Within r2SCAN+rVV10, the reaction Si-O + NH3 → Si-NH2 + H-O of one molecule with one Si-O bond in amorphous-phase Zn$_2$SiO$_4$ (at one 1.63 Å bond picked for a low transition state, with the attacked Si bonded to 4 O, and the leaving O to 1 Si and 2 Zn at angles of 112° and 141° to the bond) (remark: a learned potential made the glass; other bonds change too; rough, as the saddle's unstable mode wasn't resolved; the attacked bond doesn't fully break; includes a lasting rearrangement of the glass) is found to have a zero-point vibrational energy (ZPVE) correction to the saddle-point energy relative to the free molecule and the gas-free glass of 0.07 eV.